With DD-r2SCAN, we obtain for a F–S defect pair (F$_\text{O}$–S$_\text{O}$) in monoclinic HfO$_{2}$ (minimum-energy configuration at every charge state) (remark: its two charges lie on unlike sites or axes; not checked against measurements) a (+/−) transition level above the valence band of 5.93 eV, a d(E$_{T}$ − E$_{V}$)/dp, +1/-1 level of 41 meV/GPa and a pressure derivative of the (+1/-1) level depth below the conduction-band minimum of -33 meV/GPa.